- F3H6InN2 in C2/m, #12: HSE06+D3 calculated band gap 6.21 eV
- CuPd2Sn in I4/mmm, #139: r2SCAN meta-GGA calculated band gap 0.00 eV